Calculations on tricarbonyl(2,3-dimethylbutadiene)ruthenium adsorbed on β-Si3N4(0001) with 6.0 OH/nm² and 6.0 NH/nm² (1.50 nm² cell, gas at 10 Pa) with transition-state theory on rev-vdW-DF2//r2SCAN+rVV10 (remark: not checked against measurements; the slab has a lower form) yield a log10 of the equilibrium fractional coverage by the intact molecule at 250 °C, ignoring reactions of -10.0.

Calculations on Ag/InSe monolayer with one upper-face Se monovacancy (one Ag atom, no substrate) (where it lands from below) with r2SCAN+rVV10 yield a Bader charge on the Ag atom of 0.44 e, a Hirshfeld atomic spin moment, Ag of 0.00 μ_B, a net spin moment of 1 μ_B and a distance of closest approach between Ag and Se atoms of 2.66 Å.

Calculations on the added Al atom (originally bonded to 5 F) carrying 2 SCH3 (the surface has 2 F fewer) on alpha-AlF3 (01-12) slab with one surplus AlF3 formula unit on the surface (1.92 nm² cell) with r2SCAN+rVV10 yield a Bader net atomic charge (NAC) of Al of 2.54 e, an overall QTAIM (Bader) charge of the ligands of -1.45 e, an outward relaxation of the Al atom of 0.30 Å, a shortest Al–surface bond length of 1.85 Å and a number of remaining Al–surface bonds of 2.

With PBE0-D3(BJ)//ωB97X-D3(BJ), we obtain for the electron-impact fragmentation of Zn(O2CH)2 gas into the positive ion Zn(O2CH)⁺ and the negative ion O2CH⁻ (remark: not checked against measurements) a thermochemical threshold at 0 K of 9.28 eV.

Calculations on the etch step (*Si)3Si• + HCl(g) → (*Si)3SiCl + H(g) (the dangling bond taking Cl from HCl) on Si(111):H (1 H per top Si) (1.15 nm² cell) with transition-state theory on HSE06-D3(BJ)//r2SCAN+rVV10 with a ωB97M-V cluster correction (remark: r2SCAN+rVV10 missed its lab check on barriers; semilocal DFT tends to lower or remove radicals' barriers) yield a base-10 logarithm of the reaction rate in s⁻¹ per unoccupied site, starting from the gaseous reactant at 1 Torr and 25 °C of -7.9, a base-10 logarithm of the reaction rate in s⁻¹ per unoccupied site, starting from the gaseous reactant at 1 Torr and 250 °C of -2.8, a base-10 logarithm of the reaction rate in s⁻¹ per unoccupied site, starting from the gaseous reactant at 1 Torr and 600 °C of 0.0 and a log10 k (k in s⁻¹, reaction from the adsorbed state, 25 °C) of -0.7.

Calculations on a Zn atom (bonded to 5 O; 3.61 Å from the defect) at an O vacancy (charge 0; the missing O was bonded to 1 In, 1 Ga and 2 Zn; nearest metals Zn at 1.5 Å, Ga at 1.7 Å, In at 1.9 Å, Zn at 2.6 Å and Zn at 3.6 Å) in amorphous In-Ga-Zn oxide (In:Ga:Zn = 2:1:2) with DFT-r2SCAN (remark: not checked against measurements; a learned potential made the glass; with the core hole its sign may differ) yield an initial-state contribution to the Zn 1s binding energy shift from the average over Zn atoms in the defect-free film of -0.32 eV and an initial-state ΔBE(Zn 1s) vs. the same atom without the defect of -0.01 eV.

With DFT-r2SCAN, we obtain for diffusion of interstitial Ni in o-HfO2 [Pca21, no. 29] (path: the lowest for long-range travel along one line, charge +2) (remark: the supercell may bias an open shell's anisotropy; not checked against measurements) a lowest eigenvalue of the saddle-point elastic dipole tensor relative to the orientation-averaged ground state (positive for lattice expansion) of -11.6 eV, a middle eigenvalue of ΔP = P_saddle − ⟨P_ground state⟩, with ⟨ ⟩ the average over orientations (positive for lattice expansion) of -2.0 eV and a largest principal value of the saddle-point elastic dipole tensor relative to the orientationally averaged ground-state dipole tensor (positive for lattice expansion) of 12.0 eV.

Calculations on amorphous indium gallium zinc oxide (In:Ga:Zn = 1:1:2 in atomic ratio) with interstitial hydrogen (162-atom sample no. 7, Fermi level at the conduction band minimum, against ½H2) with DFT-r2SCAN (remark: a learned potential made the glass; the activation energy is too high, to judge by measurements; corrected for the glass's own relaxation) yield a ΔEf(min) + ΔEm(long-range) for charge state +1 of 0.09 eV.

With ωB97M-V//ωB97X-D3(BJ), we obtain for the gas-phase dissociation ZnEtPh⁻ → ZnEt + Ph⁻ (remark: not checked against measurements; the ion is at best metastable) a ΔE_diss(0 K) of 2.12 eV.

With rev-vdW-DF2, we obtain for ZrCl4 adsorbed on bare Pd(111) (coverage 0.95 per nm², intact) (remark: the same calculation in r2SCAN+rVV10 missed its lab check) an adsorption energy E_ads (negative = exothermic) of -1.93 eV.

With LAK ΔSCF on r2SCAN geometries, we obtain for an O atom (of a hydroxyl; neighbours Ga at 1.84 Å (which has 4 O), Zn at 2.00 Å (5 O); H at 1.001 Å; 1.0 Å from the defect) at interstitial H (charge -1; as a hydroxyl; nearest metals Ga at 2.2 Å, In at 2.5 Å, Zn at 2.6 Å, Ga at 2.7 Å and Ga at 2.8 Å) in a-InGaZnO4 obtained at a quenching rate of 3 K ps⁻¹ (remark: a learned potential made the glass; it may ionize in a larger cell; metals trap two of the electrons, and in HSE06 such forms are almost never as stable as charge +1; includes a lasting rearrangement of the glass; without the cell's charged background, about 0.2 eV higher per unit of positive charge) a ΔBE(O 1s) relative to the O mean in the defect-free film of 1.29 eV.

Calculations on Si-F scission by OH⁻ (aq., Si(SiH3)3-F cluster for post-halogen-etch Si) (1 further explicit water, etchant at 1 mol/L, associative path) with DLPNO-CCSD(T)/CBS//B3LYP-D4 plus ωB97M-V/SMD solvation (remark: this method missed its lab check; with so few waters the separated reactants lie too high, so the etchant seems too reactive) yield a ΔG of the reactant complex vs. separated reactants (25 °C) of 27.8 kJ mol⁻¹, a ΔG of the adduct intermediate with respect to the separate reactants at 25 °C of -32.3 kJ mol⁻¹, a Gibbs free energy change ΔG on going from the separated reactants to the second TS (Si–F scission) at 25 °C of -29.3 kJ mol⁻¹ and a G_rel of the product complex (25 °C, reference: infinitely separated reactants) of -49.7 kJ mol⁻¹.

Calculations on the reaction SiHCl3(g) + H* → SiHCl2* + HCl(g) (exchange with a surface group; the two bonds swap partners) at a surface Ge atom next to Ge on Si(001)-2x1:H (2.36 nm² cell) with r2SCAN+rVV10 yield a ZPE correction to the activation barrier, relative to the adsorbed state of -0.07 eV, a zero-point energy correction to the transition-state energy relative to the separated reactants of -0.06 eV, a ZPE shift of the initial-state adsorption energy (before reaction) of 0.01 eV and a change in the reaction energy on including ZPE, for separated reactants going to separated products of -0.05 eV.

Calculations on a free-standing (001) slab of monoclinic (P21/c) ZrO2 with 8 cation layers (bare) with r2SCAN on r2SCAN+rVV10 geometries (remark: not checked against measurements) yield a specific surface energy (mean of both faces) of 1.58 J/m2, a ΔE vs. bulk monoclinic (P21/c) of 331.7 meV per cation and a magnitude of the vacuum-level step across the film of 0.00 eV.

Calculations on Zr substituting for Ga in zincblende AsGa (charge +1, no free-carrier scattering, 1e20 defects/cm³, 300 K, relaxation-time approximation) with PBEsol (partly with r2SCAN force constants) + T-matrix and Boltzmann transport (remark: the same calculation in r2SCAN missed its lab check on dopants that give free carriers; the defect's scattering is probably a little low; from a small supercell, whose images affect the defect strongly) yield a phonon frequency at 50% thermal conductivity accumulation of 1.3 THz and a mean free path below which phonons carry 50% of the heat of 120 nm.

With ωB97M-V with measured sublimation enthalpies, we obtain for the reaction MoCp(CO)2(NO)(g) + 5 H2O2(g) → Mo(s) + 6 CO2(g) + CO(g) + 15/2 H2(g) + 1/2 N2(g) (remark: this method missed its lab check) a ΔH_298K for the reaction of -16.64 eV.